[r²SCAN] WMnCd₂O₆ in Fm-3m, no. 225: calculated gap between occupied and unoccupied bands at the sampled k-points (may overestimate the band gap, reported as 0 below 0.1 eV) = 0.00 eV
[GGA-PBEsol] SrSc2PbO6 in P4/mmm, at 3 GPa: cell volume per atom = 13.3 Å^3/atom
[r²SCAN] GeSb₂Se₄ in I-4m2, no. 119 (remark: doubtful: it includes the strain energy of another functional's geometry): formation energy per atom = -0.13 eV atom⁻¹
[GGA-PBEsol] full-Heusler TaFe2Al in Fm-3m: cell volume per atom = 12.5 Å^3/atom
[PET-OMat-S (machine-learned potential)] Al₃PBiSb in P3m1, no. 156: cell volume per atom = 27.8 Å^3/atom
[HSEsol] cubic TiPbO₃ in Pm-3m, no. 221: calculated minimum direct band gap = 2.718 eV
[GGA-PBE] alpha-FeSi₂, uniaxially strained by +1.5% along [100]: N(E) within ~0.2 eV of EF = 0.398 states/eV per atom, average band velocity magnitude at EF = 2.243 10⁵ m/s, strain energy = 2.464 meV/atom, uniaxial tensile stress (negative in compression) = 4.157 GPa
[r²SCAN] TlCsCl₃ in Fm-3m, no. 225: lattice parameter along the a axis = 11.16 angstrom, theoretical density = 4.240 g/cc, avg. NN distance rNN = 2.912 angstrom, minimum first-shell distance around Cl = 2.606 angstrom, d_max from Cl to its first coordination shell = 2.974 angstrom
[GGA-PBE] chalcopyrite CuGaSe2 in I-42d, at 1 GPa: volume change = -1.629 %
[r²SCAN] VZr₃O₈ in Pm-3m, no. 221, at a pressure of 2 GPa: N(E) within ~0.4 eV of EF = 0.219 states/eV per atom, spin polarization ratio near the Fermi energy = 97.56 %, maximum spin magnetic moment on a single atom = 0.983 μ_B
[r²SCAN] In2GeSiO7 in Cm: minimum first-shell distance around O = 1.607 angstrom, d_max from O to its first coordination shell = 1.752 angstrom
[DFT-LDA] Ga₄N₃As in Cm, no. 8: formation energy per atom = -0.39 eV atom⁻¹